Computed values

crystal; case; method; mean bond distance around Si atoms in the domain interior [Å]; average silicon bond length at the domain wall [Å]; d_mean(Si) at the domain-wall-motion transition state [Å]
(10-10)-oriented 180° domain wall in SiC with the wurtzite structure; (10-10) inversion domain boundary, IDB* structure, εxx = εyy = -2% with z ∥ c; r2SCAN+rVV10; 1.862; 1.852; 1.841